Computed values

## InGaZnO4 in the amorphous phase, O atom (bonded to 1 In, 1 Ga and 1 Zn at 1.84 to 2.14 Å), defect-free, melt-quenched sample 5
LAK on r2SCAN geometries results
remark: such values missed their lab check; a learned potential made the glass
C_Q(¹⁷O): 3.38 MHz

## amorphous indium-zinc oxide (1:3 In:Zn), O atom (bonded to 1 In and 3 Zn; 2.92 Å from the defect) at an O vacancy holding two H (charge +2; as one H on metal and a hydroxyl; the missing O was bonded to 3 In and 1 Zn; nearest metals Zn at 2.1 Å, In at 2.1 Å, In at 2.2 Å, In at 2.7 Å and Zn at 2.8 Å)
LAK on r2SCAN geometries results
remark: such values missed their lab check; a learned potential made the glass
C_Q(¹⁷O): 2.42 MHz

## amorphous 2:1:1 indium-gallium-zinc oxide, O atom (bonded to 1 In, 1 Ga and 1 Zn; 2.85 Å from the defect) at an O vacancy (charge 0; the missing O was bonded to 1 In and 2 Ga; nearest metals In at 1.5 Å, Ga at 1.7 Å, Ga at 2.8 Å, Zn at 3.2 Å and Zn at 3.3 Å)
LAK on r2SCAN geometries results
remark: such values missed their lab check; a learned potential made the glass
C_Q(¹⁷O): 4.73 MHz